At the DFT (r2SCAN) level, Rh4SnSb3 [Pm] shows an electrons per atom (filled shells, Sb 5s) of 1.6, a band centre from the Fermi level (filled shells, Sb 5s) of -10.34 eV, an electrons per atom (filled shells, Sb 5p) of 3.1 and a band centre from the Fermi level (filled shells, Sb 5p) of -4.31 eV.